Calculated properties

compound	symmetry	functional	result
Ba6Rh2AsBr3	C2/m	r2SCAN+rVV10	field gradient Vzz (Rh) -0.34 ×10²¹ V/m²; field gradient's asymmetry (Rh) 0.08; field gradient Vzz (As) 4.07 ×10²¹ V/m²; field gradient's asymmetry (As) 0.01; quadrupole coupling size (As) 30.6 MHz; highest NQR line (As) 15.3 MHz
HfAu8Zn2	C2/m	r2SCAN	resistivity times mean free path along worst axis 23.4 ×10⁻¹⁶ Ω m²
Mg$_4$Pt$_7$Ge$_6$	Im$\bar{3}$m	r2SCAN	field gradient Vzz (Mg) 2.94 ×10²¹ V/m²; field gradient's asymmetry (Mg) 0.00; quadrupole coupling size (Mg) 14.1 MHz; highest NQR line (Mg) 4.24 MHz; field gradient Vzz (Ge) -2.20 ×10²¹ V/m²; field gradient's asymmetry (Ge) 0.00
Co$_2$Ni$_9$Ga	P4/mmm	r2SCAN	interband ε2 (3 eV) 12; interband ε2 (5 eV) 4.5
CsKSiSe$_2$S	C2/m	r2SCAN+rVV10	quadrupole coupling size (S) 20.4 MHz; highest NQR line (S) 10.7 MHz
12R-Rb$_2$LiFeF$_6$	-	r2SCAN+U	net moment 0.00 μB per atom
ScMgSn$_2$	I4/mmm	r2SCAN	shear modulus 27.9 GPa; Young's modulus 73.1 GPa; Poisson ratio 0.31; density 5.63 g/cm³; hydrostatic bulk modulus 62.9 GPa; universal anisotropy index 0.86
Ba(BF4)(PF6)	P-62m	r2SCAN	density 3.18 g/cm³
Hf2ZnSi	P21/m	r2SCAN	resistivity times mean free path along worst axis 35.5 ×10⁻¹⁶ Ω m²
CoNiAs	P4/nmm	r2SCAN	energy of formation -0.14 eV per atom
Rb$_2$MoSe$_4$	Pnma	HSE06	calculated band gap 1.57 eV
CrRuIr2	Pmm2	r2SCAN	net moment 0.00 μB per atom
CaPtSn$_3$	I4mm	r2SCAN	field gradient Vzz (Ca) 0.98 ×10²¹ V/m²; field gradient's asymmetry (Ca) 0.00; quadrupole coupling size (Ca) 0.970 MHz; highest NQR line (Ca) 0.208 MHz
Rb$_2$CrBrCl$_3$	Aea2	r2SCAN+U+rVV10	energy of formation -1.83 eV per atom
AcPdSi3	I4mm	r2SCAN	states at Fermi level with spin-orbit coupling 0.23 per eV per atom
Y$_2$AuSn	P2$_1$/m	r2SCAN	resistivity times mean free path along worst axis 38.9 ×10⁻¹⁶ Ω m²
La$_2$Pt$_4$AuP$_3$	P$\bar{4}$m2	r2SCAN	plasma frequency 3.64 eV; rms Fermi velocity 4.43 ×10⁵ m/s; resistivity times mean free path 17.6 ×10⁻¹⁶ Ω m²; lowest plasma frequency 2.58 eV; highest plasma frequency 4.06 eV; resistivity times mean free path along best axis 14.4 ×10⁻¹⁶ Ω m²
Zr3Ru4P4	Immm	r2SCAN	volume 15.0 Å³ per atom
Li$_4$CoO$_4$	P$\bar{1}$	r2SCAN+U	energy of formation -1.74 eV per atom
Ca$_4$V$_2$O$_9$	P$\bar{3}$c1	r2SCAN	mean Bader charge (Ca) 1.58 e; mean Bader charge (V) 2.36 e; mean Bader charge (O) -1.23 e
Cu$_2$Ge	P4/nmm	r2SCAN	volume 13.6 Å³ per atom
Zr2Pt	I4/mcm	r2SCAN	resistivity times mean free path along worst axis 21.2 ×10⁻¹⁶ Ω m²
ZrNiRhGa	I$\bar{4}$m2	r2SCAN	electrons per atom (filled shells, Ga 4s) 1.2; band centre from the Fermi level (filled shells, Ga 4s) -7.46 eV; electrons per atom (filled shells, Ga 4p) 2.4; band centre from the Fermi level (filled shells, Ga 4p) -3.50 eV
ScAu6In	C2/m	r2SCAN	quadrupole coupling size (In) 83.6 MHz; highest NQR line (In) 12.8 MHz
CaFeB	P4/nmm	r2SCAN+rVV10	interband ε2 (3 eV) 6.2; interband ε2 (5 eV) 4.8
MnNi$_6$Rh$_2$	C2/m	r2SCAN	mean Bader charge (Mn) 0.77 e; mean Bader charge (Ni) 0.02 e; mean Bader charge (Rh) -0.43 e
Tl$_2$BaMnBr$_6$	P2$_1$/c	r2SCAN+U+rVV10	net moment 0.00 μB per atom
Gd(NO$_3$)$_3$	P2$_1$/c	r2SCAN+rVV10	electron mass within layers 4.0 m_e; electron density of states mass 4.1 m_e; effective density of conduction states at 300 K 2.1e+20 per cm³; distance to the next conduction band of its spin 0.04 eV; hole mass 17 m_e; hole mass within layers 14 m_e
LaIrPtSn2	P4/nmm	r2SCAN	mean Bader basin volume (La) 22.6 Å³; mean Bader basin volume (Ir) 26.5 Å³; mean Bader basin volume (Pt) 24.4 Å³; mean Bader basin volume (Sn) 19.4 Å³
Nb12O29	C2/m	r2SCAN	mean Bader charge (Nb) 2.81 e; mean Bader charge (O) -1.16 e
Ba2LaRuO6	C2/m	r2SCAN shifted to the HSE06 gap	refractive index at 589 nm (along b) 2.33; refractive index at 589 nm (along c) 2.35; refractive index at 589 nm (perpendicular to the bc plane) 2.38
FeOF	P42/m	r2SCAN+U	mean electron mass 21.00 electron masses